Simulation summary

According to hybrid DFT (HSE06), interstitial copper paired with a lanthanum-for-aluminum substitution in α-Al₂O₃ (charge +3, spin 1, about C1 symmetry, nucleus: O with 1 Cu at 1.87 Å, 3 Al at 1.89 to 2.11 Å and 1 La at 2.53 Å, 1.87 Å from the atom with the most spin) has an isotropic ¹⁷O HFCC of -18.7 MHz, a ¹⁷O anisotropic hfi parameter (A∥ − a)/2 of -17.5 MHz, an oxygen-17 quadrupole coupling constant (QCC) of -3.92 MHz, an electric field gradient asymmetry parameter of 0.63, an integrated spin magnetization in the atom's Voronoi volume of 0.190 electrons and a s-projected spin magnetization within the atom's PAW sphere of 0.006 electrons.
At the PBEsol on HSE06 geometries level, W on Zr's site in monoclinic ZrO2 in P21/c (charge 0, spin 1, about C1 symmetry, nucleus: O with 2 Zr at 2.05 to 2.13 Å and 1 W at 2.06 Å, 2.06 Å from the atom with the most spin) shows an isotropic ¹⁷O HFCC of 3.16 MHz, a ¹⁷O anisotropic hfi parameter (A∥ − a)/2 of -2.40 MHz, an oxygen-17 quadrupole coupling constant (QCC) of -2.66 MHz and an integrated spin magnetization in the atom's Voronoi volume of 0.087 electrons.
According to DD-PBE0 on HSE06 geometries, the oxygen vacancy paired with an aluminum-for-hafnium substitution in ferroelectric orthorhombic HfO₂ (charge +2, spin 1/2, on the O site with 4 Hf at a mean 2.18 Å, about C1 symmetry, nucleus: O with 1 Al at 1.96 Å and 2 Hf at 2.05 to 2.17 Å, 2.38 Å from the atom with the most spin) (remark: the electron may be partly the host's own) has an isotropic ¹⁷O HFCC of -35.9 MHz, a ¹⁷O anisotropic hfi parameter (A∥ − a)/2 of -32.4 MHz, an oxygen-17 quadrupole coupling constant (QCC) of -2.33 MHz and an integrated spin magnetization in the atom's Voronoi volume of 0.195 electrons.